Relaxed structures from a DFT study of the gas-phase protolysis In(CH3O)2(CH3) + CH3OH → In(CH3O)3 + CH4

They can include metastable forms and fragments. Learned potentials proposed many of the starting structures.

A free molecule (3 C, 9 H, 1 In and 2 O atoms, singlet), relaxed in ωB97X-D3(BJ):
15
pbc="F F F"
In -0.463 -0.496 0.71
C -1.452 -1.567 2.239
H -0.773 -2.31 2.679
H -1.795 -0.873 3.019
H -2.329 -2.082 1.821
C -0.628 1.893 -1.142
H -0.418 1.302 -2.054
H 0.324 2.354 -0.817
H -1.31 2.713 -1.43
O -1.234 1.13 -0.125
C 2.028 -0.387 -1.009
H 2.995 -0.902 -1.156
H 1.496 -0.404 -1.98
H 2.249 0.67 -0.769
O 1.312 -1.041 0.012

The reactants' complex (4 C, 13 H, 1 In and 3 O atoms, singlet), relaxed in ωB97X-D3(BJ):
21
pbc="F F F"
In 0.304 0.049 0.984
C 0.324 0.07 3.101
H 0.939 -0.754 3.487
H 0.731 1.022 3.469
H -0.704 -0.039 3.475
C 0.193 2.585 -0.742
H -0.473 3.176 -1.397
H 1.071 2.285 -1.35
H 0.557 3.268 0.052
O -0.502 1.483 -0.222
C 1.642 -0.811 -1.531
H 1.688 -1.764 -2.094
H 0.809 -0.215 -1.953
H 2.577 -0.258 -1.749
O 1.505 -1.07 -0.156
C -1.778 -1.87 -0.659
H -1.606 -2.758 -0.035
H -2.769 -1.948 -1.133
H -0.993 -1.821 -1.429
O -1.733 -0.728 0.204
H -1.78 0.1 -0.323
